Simulation summary

formula; space group; theory; result
C₁₁H₉AgClN₃S; P1̄; HSE06; "theoretical smallest direct band-gap energy Eg,dir 3.90 eV; theoretical band-gap energy (incl. SOC) 3.86 eV"
K₆LiFe₂₄S₂₆Cl; Pmm2; HSE06; theoretical smallest direct band-gap energy Eg,dir 1.54 eV
GdAu₂(SO₄)₄; C2/m; HSE06; "theoretical smallest direct band-gap energy Eg,dir 2.08 eV; theoretical band-gap energy (incl. SOC) 1.94 eV"
Cs₂CmNb₂O₇; Cmcm; HSE06; theoretical smallest direct band-gap energy Eg,dir 0.72 eV
C₁₀H₁₀Br₆N₂O₂U; P1̄; HSE06; "theoretical smallest direct band-gap energy Eg,dir 3.69 eV; theoretical band-gap energy (incl. SOC) 3.30 eV; theoretical min. direct gap (incl. SOC) 3.32 eV"
sodium lead uranium bromide (Na₂PbUBr₈); P2/m; HSE06; theoretical smallest direct band-gap energy Eg,dir 2.28 eV
Na2LiSbCl6; R3; HSE06; "theoretical smallest direct band-gap energy Eg,dir 4.41 eV; theoretical band-gap energy (incl. SOC) 4.01 eV; theoretical min. direct gap (incl. SOC) 4.19 eV"
Ba₃BiRuIrO₉; Cc; HSE06; theoretical smallest direct band-gap energy Eg,dir 1.51 eV
thallium molybdenum oxide (Tl₄Mo₅O₁₇); P1̄; r2SCAN; "theoretical smallest direct band-gap energy Eg,dir 2.61 eV; theoretical band-gap energy (incl. SOC) 2.55 eV"
C₅H₄NI; Fdd2; HSE06; "theoretical smallest direct band-gap energy Eg,dir 4.61 eV; theoretical band-gap energy (incl. SOC) 4.49 eV; theoretical min. direct gap (incl. SOC) 4.49 eV"
BaMgNiF7; P21/c; HSE06; theoretical smallest direct band-gap energy Eg,dir 3.11 eV
cesium zinc tin chloride (Cs₂ZnSnCl₆); Fm3̄m; HSE06; "theoretical smallest direct band-gap energy Eg,dir 3.49 eV; theoretical band-gap energy (incl. SOC) 2.65 eV; theoretical min. direct gap (incl. SOC) 3.47 eV"